Computed values

Within optB88-vdW on rev-vdW-DF2 geometries, an ordered monolayer of the phosphonic acid C6H6F9O3P (R-PO(OH)2 → RPO3H* + H*, R = 1H,1H,2H,2H-perfluorohexyl, H* on a surface anion) on unfunctionalized AlN(10-10) (2.16 molecules per nm², 1 per cell) (remark: not checked against measurements; protons moved, so the layer isn't quite the equation's product) is found to have a reaction energy per molecule (from the uncoated surface and the gas, negative if favourable) of -7.42 eV.

aqueous [TeO(HO2)(OH)2]⁻ (seesaw, singlet, ligand bound by 1 O, protonated at O; ligand, in any protonation state: peroxide) was studied in ωB97M-V/SMD//B3LYP-D4 with no outer waters, where its intrinsic atomic orbital charge on Te equals 2.00 e, its intrinsic atomic orbital charge on the HO2 ligand equals -0.76 e, its intrinsic atomic orbital charge on the oxo ligand equals -1.11 e, its mean intrinsic atomic orbital charge per hydroxide ligand equals -0.56 e and its intrinsic atomic orbital charge on the most positive H equals 0.399 e.

Within r2SCAN with half a core hole, an O atom (neighbours Ga at 1.78 Å (which has 4 O), Zn at 1.95 Å (5 O), Zn at 1.97 Å (4 O); 3.54 Å from the defect) at an O vacancy (charge 0; the missing O was bonded to 3 Ga and 1 Zn; nearest metals Ga at 1.6 Å, Ga at 1.8 Å, Ga at 2.1 Å, Zn at 2.7 Å and Ga at 3.5 Å) in amorphous Ga-Zn oxide (Ga:Zn = 5:1) (1 eV broadening, energy scale calibrated to ZnO's measured peak) (remark: such values missed their lab check; a learned potential made the glass) is found to have an onset of the O K-edge absorption (where the cross-section reaches 0.25 Mb) of 532.22 eV, a centroid of the O K-edge absorption (over 528 to 548 eV) of 539.19 eV, a peak energy of the O K-edge absorption (1st of 2 peaks) of 534.8 eV and a peak energy of the O K-edge absorption (2nd of 2 peaks) of 540.4 eV.

The reaction N-SiCl3* + NH2 → N-SiCl2(NH2)* + Cl (ligand's substitution by a radical; following N-H* + SiCl4 → N-SiCl3* + HCl; the grafted Si is bonded to one NH of the surface) on β-phase Si3N4(0001) with surface group densities of 6.0 nm⁻² (NH2) and 6.0 nm⁻² (NH) (1.50 nm² cell) was studied in r2SCAN+rVV10, where its length of the new Si-N bond in the product equals 1.70 Å.

Within LAK on r2SCAN geometries, Ge (Fd-3m) with Mn on 1.56% of the Ge sites (6.8×10²⁰ cm⁻³) (periodic array of neutral dopants, at the undoped r2SCAN lattice, no spin-orbit coupling, conduction band edge taken at L) (remark: not checked against measurements; its carriers are neither clearly free nor bound; the valence band edge is ill-defined) is found to have a mean energy of the lowest minority-spin Mn d level in the conduction band (above the valence band edge) of 1.54 eV, a bottom of the lowest minority-spin Mn d level in the conduction band (above the valence band edge) of 1.06 eV, a top of the lowest minority-spin Mn d level in the conduction band (above the valence band edge) of 2.27 eV, a filling of the lowest minority-spin Mn d level in the conduction band of 0.0 % and a share on Mn of the lowest minority-spin Mn d level in the conduction band of 44 %.

The reaction O(surface) + 2 HF(g) → 2 F(surface) + H2O(g) on initially bare, fully dehydroxylated (siloxane-bridged) α-quartz SiO2(0001) after loss of 2.8 O/nm² and uptake of 2 F per O lost (1.44 nm² cell) was studied in r2SCAN+rVV10 (remark: not checked against measurements), where its mean reaction energy (from zero up to this coverage) equals -1.66 eV and its mean reaction energy (from 1.4 per nm² up to this coverage) equals -1.54 eV.

a metal-ferroelectric-metal stack of (111)-oriented Pca2_1 Hf0.5Zr0.5O2 and Pt(111) electrodes at zero bias (6 cation planes thick, ordered alloy, fcc Pt strained to fit the film, abrupt single-domain model, polarization counted from cubic fluorite, with 1 O added for each outermost cation at its top interface, polarized away from the top interface) was studied in LDA on r2SCAN+rVV10 geometries (remark: not checked against measurements; an electrode reconstructed; an energy is sensitive to the k-mesh; an electrode reconstructed in the reference capacitor; includes any change in the interface's reconstruction), where its energy change from the stoichiometric interface (relative to O2 at 0 K, uncorrected) equals -0.98 eV per O added.

Within LAK with a full core hole on r2SCAN geometries, an O atom (of a hydroxyl; neighbours In at 2.18 Å (which has 6 O), In at 2.20 Å (6 O), In at 2.24 Å (6 O); H at 1.022 Å; 1.02 Å from the defect) at interstitial H (charge +1; as a hydroxyl; nearest metals In at 2.4 Å, In at 2.4 Å, In at 2.8 Å, In at 2.9 Å and In at 2.9 Å) in amorphous In-Ga oxide (In:Ga = 3:1) (1 eV broadening, energy scale calibrated to ZnO's measured peak) (remark: such values missed their lab check; a learned potential made the glass) is found to have an onset of the O K-edge absorption (where the cross-section reaches 0.25 Mb) of 533.05 eV, a centroid of the O K-edge absorption (over 528 to 548 eV) of 539.86 eV, a peak energy of the O K-edge absorption (1st of 2 peaks) of 534.6 eV and a peak energy of the O K-edge absorption (2nd of 2 peaks) of 540.3 eV.

Co at the Ga position (Co_Ga) in α-gallium oxide was studied in DFT-r2SCAN, where its local moment on the Co atom (charge -1, in its PAW sphere) equals 2.67 μB.

Within r2SCAN on rescaled RPBE geometries, B migration by the interstitial mechanism in Fe (Im-3m) (ferromagnetic) (remark: the same calculation in RPBE missed its lab check on diffusivities; this functional tends to overestimate metals' moments) is found to have a migration barrier for diffusion in three dimensions (without zero-point energy) of 0.72 eV and a migration barrier for diffusion in three dimensions (with zero-point energy from RPBE) of 0.69 eV.

Within DFT-r2SCAN, an O atom (bonded to 3 In and 1 Ga; 3.66 Å from the defect) (the lower in coupling of 2 such) at an O vacancy (charge +2; the missing O was bonded to 4 In; nearest metals In at 2.2 Å, In at 2.6 Å, In at 2.7 Å, In at 3.1 Å and In at 3.6 Å) in non-crystalline In–Ga–Zn oxide with [In]:[Ga]:[Zn] = 3:1:1 (remark: such values missed their lab check; a learned potential made the glass) is found to have a quadrupole coupling C_Q of ¹⁷O of -2.36 MHz and a field-gradient asymmetry η of 0.39.

The solute element W at the (0001)-oriented free surface of Ru (ruthenium) (P6_3/mmc, No. 194) (unreconstructed, with the B step (close-packed, with a triangular microfacet), on the vicinal (01-19) surface with terraces 10.5 Å wide on average, between A and B steps in turn, one W per 8.1 Å of step, with W in place of a step-edge Ru atom) was studied in DFT-PBEsol, where its magnetic moment of W equals 0.0 μB.

The reaction Si-O + NH3 → Si-NH2 + H-O of one molecule with one Si-O bond in HfSiO4 (amorphous) (at one 1.6 Å bond picked for a low transition state, with the attacked Si bonded to 4 O, and the leaving O to 2 Si at an angle of 130° to the bond) was studied in PBE0-D3(BJ) on r2SCAN+rVV10 geometries (remark: barely checked against measurements; a learned potential made the glass; other bonds change too; probably about 0.2 eV too low, to judge by coupled cluster on molecules; the search is unsure in glasses with a metal; includes the molecule's move from another atom, where it may react more easily; the attacked bond doesn't fully break), where its activation barrier (from the molecule's lowest state beside the bond) equals 1.44 eV.

Within HISS, interstitial hydrogen near the Si2N2O/Si(001) heterointerface (0.5 Å into the Si from interface 1, bonded to 1 Si at charge +1, bonded to 1 Si at charge -1) (remark: one site in one model; shallow levels aren't counted; includes a wider rearrangement of the stack) is found to have a stable charge with the Fermi level at the VBM of Si of 1 e and a stable charge with the Fermi level at the CBM of Si of -1 e.

Within DFT-r2SCAN, an O atom (bonded to 2 In, 1 Ga and 1 Zn; 3.91 Å from the defect) at interstitial H (charge +1; as a hydroxyl; nearest metals Zn at 2.4 Å, Zn at 2.5 Å, Zn at 2.7 Å, Zn at 2.8 Å and Ga at 3.1 Å) in non-crystalline In–Ga–Zn oxide with [In]:[Ga]:[Zn] = 3:1:2 (remark: such values missed their lab check; a learned potential made the glass; the sign means little, as η is near 1) is found to have a quadrupole coupling C_Q of ¹⁷O of -3.15 MHz and a field-gradient asymmetry η of 0.96.

Within r2SCAN with semicore states, a Zn atom (bonded to 4 O at 1.87 to 2.10 Å) in non-crystalline In–Ga–Zn oxide with [In]:[Ga]:[Zn] = 1:3:2 (defect-free, quenched sample 6) (remark: such values missed their lab check; a learned potential made the glass) is found to have a quadrupole coupling C_Q of ⁶⁷Zn of -26.7 MHz.